First-principles data

We ran HSE06-D3(BJ)//r²SCAN+rVV10 on the etch step F2(g) → F (on a further Si and a further Si) + F (on a further Si), with the surface's Si-Si parted (the first reaction of F2 near the Sn-Si back bond of (*Si)SnF3; once the site has reacted with 2 F2; Sn in place of the reacting Si atom) on fluorine-passivated Si(100)-2×1 surface with one fluorine atom on each dimer atom (cell area 1.18 nm²) (remark: not checked against measurements) and found that its initial-state adsorption energy Ead (negative for binding) is -0.04 eV and its reaction energy from separated reactants to product is -5.43 eV. We ran HSE06-D3(BJ)//r²SCAN+rVV10 with a ωB97M-V cluster correction on the etch step (*O)3SiF + FNO(g) → (*O)2SiF2 + *ONO (FNO breaking the Si-O back bond) on low-cristobalite SiO2(101) surface with 4.9 F per 100 Å² (cell area 1.63 nm²) (remark: not checked against measurements) and found that its initial-state adsorption energy Ead (negative for binding) is -0.19 eV and its reaction energy from separated reactants to product is 0.43 eV.